{"formula": "trigonal AlAu₂Cu₉", "sg": "P3̄m1", "xc": "GGA-PBEsol", "mean atomic volume [A^3/atom]": 12.6}
{"formula": "cubic HfPtNiZn", "sg": "F4̄3m", "case": "-1% biaxial strain in the (111) plane", "xc": "HSE", "mean atomic volume [A^3/atom]": 15.1}
{"formula": "cubic CrPb₄", "sg": "Im3̄m", "xc": "AM05", "remark": "not the ground state", "mean atomic volume [A^3/atom]": 28.4}
{"formula": "monoclinic Cu₂ZnSiSSe₃", "sg": "Cm", "case": "+1.6% biaxial strain in the (001) plane", "xc": "LDA", "mean atomic volume [A^3/atom]": 19.7}